Simulation summary

AlNiCo3Si3 (P21)
functional: r2SCAN meta-GGA
volume: 10.9 Å³ per atom

Fe3InO6 (P-3m1)
functional: HSE06 hybrid DFT
computed band gap: 2.75 eV

InGeSb (Pmn21)
functional: r2SCAN+rVV10
volume: 30.4 Å³ per atom

TiCu2K2Te4 (P42/mcm)
functional: r2SCAN meta-GGA
bulk modulus: 26 GPa

Mg3Na2F8 (C2/m)
functional: HSE06 hybrid DFT
computed least direct gap: 9.18 eV

Ba3Si2B6O16 (P-1)
functional: G0W0 from r2SCAN, before the exciton
computed band gap by G0W0, before the exciton: 8.68 eV

AgSnTe2 (Pmmn)
functional: r2SCAN+rVV10
shear modulus: 25 GPa
Young's modulus: 66 GPa

Hg2SiSF6 (I-42d), spin-restricted
functional: r2SCAN meta-GGA
volume: 14.4 Å³ per atom